When a (100) slab of RuNi (roughly 8 Å in thickness, a {111} face of the cubic parent, outermost nickel substituted with rhodium) is calculated with DFT-LDA, the mean distance to the nearest neighbour is 2.519 Å, the height between the outermost atoms is 7.166 Å and the distance from a replaced site to the nearest atom of the rest of the film is 2.497 Å.
We ran GGA-PBEsol on ordered Zr0.5Ti0.5O2(100) (space group I-4m2, no. 119) (5.8 Å thick) and found that its mean distance to the nearest neighbour is 1.892 Å, its distance between the film's outermost nuclei is 4.843 Å and its shortest distance between two atoms is 1.744 Å.
We ran GGA-PBEsol on the (11-20) surface of MoP (space group P-6m2) (4.8 Å film) and found that its mean distance to the nearest neighbour is 2.398 Å, its distance between the film's outermost nuclei is 3.677 Å and its shortest distance between two atoms is 2.338 Å.
When Ti2NbN3(110) (space group I4/mmm, no. 139) (4.3 Å thick) is calculated with GGA-PBEsol, the mean distance to the nearest neighbour is 2.081 Å, the distance between the film's outermost nuclei is 2.402 Å and the shortest distance between two atoms is 2.047 Å.
When layered LiTiO2(11-20) (space group R-3m, no. 166) (8.6 Å thick) is calculated with GGA-PBEsol, the mean distance to the nearest neighbour is 1.958 Å, the distance between the film's outermost nuclei is 7.112 Å and the shortest distance between two atoms is 1.873 Å.
When hcp platinum(10-10) (12.0 Å thick) is calculated with GGA-PBE, the mean distance to the nearest neighbour is 2.742 Å, the distance between the film's outermost nuclei is 9.539 Å and the shortest distance between two atoms is 2.734 Å.
When PdNiGe2(100) (space group Pmn21, no. 31) (7.0 Å thick) is calculated with r²SCAN, the mean distance to the nearest neighbour is 2.365 Å, the distance between the film's outermost nuclei is 5.228 Å and the shortest distance between two atoms is 2.286 Å.
When a (10-10) film of GaAs (about 10 Å thick, with P for the outermost As) is calculated with GGA-PBEsol, the mean distance to the nearest neighbour is 2.376 Å, the height between the outermost atoms is 8.207 Å and the distance from a replaced site to the nearest atom of the rest of the film is 2.263 Å.
When beta-tungsten(001) (5.7 Å thick) is calculated with GGA-PBEsol, the mean distance to the nearest neighbour is 2.521 Å, the distance between the film's outermost nuclei is 4.821 Å and the shortest distance between two atoms is 2.411 Å.
When PtNi2CuAl6(11-20) (space group P3m1, no. 156) (6.1 Å thick) is calculated with r²SCAN, the mean distance to the nearest neighbour is 2.422 Å, the distance between the film's outermost nuclei is 4.404 Å and the shortest distance between two atoms is 2.349 Å.
We ran r²SCAN on TaW(110) (space group Cmme, no. 67) (9.2 Å thick) and found that its mean distance to the nearest neighbour is 2.656 Å, its distance between the film's outermost nuclei is 7.807 Å and its shortest distance between two atoms is 2.523 Å.
We ran PBE+D3(BJ) on a nanosheet of CdZnP2S6 (space group C2, no. 5) (1-layer-thick film) and found that its mean distance to the nearest neighbour is 2.163 Å, its height between the outermost atoms is 3.317 Å and its lattice constant a is 6.067 Å.
When InGaNSb(11-20) (space group R3m, no. 160) (7.8 Å thick) is calculated with GGA-PBEsol, the mean distance to the nearest neighbour is 2.139 Å, the distance between the film's outermost nuclei is 7.248 Å and the shortest distance between two atoms is 1.861 Å.
When a nanosheet of CdI2-type germanium diiodide (2-layer) is calculated with rev-vdW-DF2, the mean distance to the nearest neighbour is 3.014 Å, the height between the outermost atoms is 10.42 Å and the mean spacing of the layers is 6.889 Å.
When a nanosheet of hafnium ditelluride (HfTe2) (space group P-3m1, no. 164) (2-layer) is calculated with PBE+D3(BJ), the mean distance to the nearest neighbour is 2.874 Å, the height between the outermost atoms is 10.21 Å and the mean spacing of the layers is 6.619 Å.
When Ce2ZrO6(10-10) (space group P-3m1, no. 164) (13.2 Å thick) is calculated with GGA-PBE, the mean distance to the nearest neighbour is 2.165 Å, the distance between the film's outermost nuclei is 12.22 Å and the shortest distance between two atoms is 2.003 Å.